r²SCAN+rVV10 predicts that the band of the O-H stretch of weakly hydrogen-bonded OH bonded to Si (the lower in wavenumber of 2 such; one mode per cell) at the reacting site before the step O-H* + SiH2I2 → O-SiH2I* + HI on Q³ α-cristobalite SiO<sub>2</sub>(101) surface (4.9 SiOH nm⁻²) (supercell cross-section 1.6 nm²) has a bond length averaged over the stretching bonds of 0.968 Å, a Cartesian force constant of the bonded pair projected onto the bond axis of 47.1 eV/Å² and a HB length (H...O) of 2.30 Å.